Q: What does r²SCAN on r²SCAN+rVV10 geometries give for intact adsorbed SiCl2 on α-cristobalite SiO2(101) with 2.4 OSiMe3 and 2.4 OH per nm² (coverage 0.61 per nm²) (remark: one of several forms of this termination; at best metastable, as a reacted form is lower)?
A: The ΔE_vac relative to the adsorbate-free surface is 0.45 eV.

Q: What does r²SCAN on r²SCAN+rVV10 geometries give for intact adsorbed NEt3 on hydroxylated monoclinic ZrO2(-111), with 4.5 bridging OH per nm² (coverage 0.75 per nm²)?
A: The ΔE_vac relative to the adsorbate-free surface is -0.47 eV.

Q: What does r²SCAN on r²SCAN+rVV10 geometries give for intact adsorbed CO on HfO2(001) (monoclinic, clean surface) (areal coverage of 0.95 per square nanometer) (remark: the surface is metastable, as it has a lower form; a bond of the surface opens)?
A: The ΔE_vac relative to the adsorbate-free surface is 0.25 eV.

Task: estimate the r²SCAN on r²SCAN+rVV10 geometries result for reacted NEt3 (turned into C6H16N (with H from the slab, with no bond to the surface)) on hydroxylated anatase TiO2(001) surface (4.7 terminal OH/nm²) (areal coverage of 0.78 per square nanometer) (remark: the real surface's full reconstruction is left out; other products may be lower).
Answer: ΔE_vac relative to the adsorbate-free surface -1.58 eV